Simulation summary

Crystal & Symmetry & Functional & Remark & Mixing energy relative to Li$_{14}$Mn$_2$O$_9$ and Li$_{14}$Cu$_2$O$_9$ in the P$\bar{3}$ structure [meV per atom] \\
\hline
Li$_{14}$MnCuO$_9$ & P3 & HSE06 & doubtful: it includes the strain energy of another functional's geometry & 13.85 \\